Simulation summary

PBE predicts that the (001) surface of AgCuSn [I4/mmm] (19.2 Å film) has a vacuum work function of 4.34 eV.
PBE+D3(BJ) gives the (010) monoclinic GaB2N2As surface [#8] (film thickness 7.5 Å) (remark: doubtful: it includes the strain energy of another functional's geometry) a surface energy per unit area of 0.65 J/m2.
PBE predicts that the (110) surface of zinc-blende BP [F-43m] (11.3 Å film) has an ionization potential (IP) of 5.56 eV.
HSEsol gives bismuth substituting for germanium (site 1 of 2) in monoclinic SnGe2Si3N8 [#6] (substitution level 1/4) (remark: doubtful) a total magnetic moment per cell of 0.500 μ_B and a largest local magnetic moment (spin contribution) of 0.129 μ_B.
rigid-ion Morse (force field) gives monoclinic Li4SiGeO6 [#8] a modulus of rigidity (Hill average) of 34.69 GPa, a Young's modulus (Voigt–Reuss–Hill average) of 89.55 GPa, a Γ-point frequency of the computational cell's topmost phonon branch of 930.2 1/cm, a mixing enthalpy with respect to Cmc21 Li2GeO3 and Cmc21 Li2SiO3 of 3.099 meV atom⁻¹, a ν_VRH of 0.291 and an isotropic aggregate VP of 6.313 km s⁻¹.
PW91 gives orthorhombic CdCu2GeS4 a calculated maximum bandgap in the neighbourhood of the Fermi energy of 0.457 eV and a calculated ε(lowest unoccupied) − ε(highest occupied) of 0.457 eV. As measured, CdCu2GeS4 (Pmn21) has a band gap of 2.0 eV (wurtz-stannite, 300 K, average or recommended value).
PET-OMat-S (machine-learned potential) gives the (11-20) trigonal AlGa2As2Sb surface [#156] (film thickness 4.2 Å) a surface energy per unit area of 0.43 J/m2.
PBEsol predicts that orthorhombic Al2GaP3 [#44] has a lattice parameter a of 3.862 Å, a unit-cell edge length b of 11.59 Å, a c-axis lattice parameter of 5.459 Å, a ρ of 2.946 g/cm^3, an average nearest-neighbor distance of 2.362 Å and a minimum distance between any two atoms of 2.360 Å.
rev-vdW-DF2 gives the (0001) D019 Ir3W surface [#194] (film thickness 4.4 Å) a vacuum work function of 5.53 eV.
PBEsol predicts that monoclinic Mg4SeSTe2 [#6] has a mean electronic dielectric constant ε∞ of 5.207 and a long-wavelength index of refraction (isotropic average) of 2.282.
PBEsol gives a neutral silicon antisite on the carbon site in cubic SnSi3C4 [#215] (simulation box of 32 atoms) a calculated maximum bandgap in the neighbourhood of the Fermi energy of 0.861 eV and a calculated ε(lowest unoccupied) − ε(highest occupied) of 0.861 eV.
PET-OMAD-S (machine-learned potential) predicts that monoclinic GaInS3 [#12] (remark: without LO-TO splitting) has a top zone-centre optical mode of 372 1/cm.